Calculated properties

lithium iron(II) arsenate [C222₁, no. 20] | a learned potential, quasi-harmonic to first order, on a structure that the potential relaxed and DFT didn't | orientationally averaged coefficient of linear thermal expansion α at 300 K from a machine-learned interatomic potential 4.5 ppm/K | mean linear thermal expansion coefficient from 300 to 1000 K predicted by a machine-learning potential 6.8 ppm/K | mean Grüneisen constant at 300 K using a machine-learned force field 0.25 | thermal pressure coefficient at 300 K from a machine-learning potential 0.56 MPa/K | α_a(300 K) from a machine-learned interatomic potential 8.3 ppm/K | linear thermal expansion coefficient along the b axis at 300 K from a machine-learned potential 2.7 ppm/K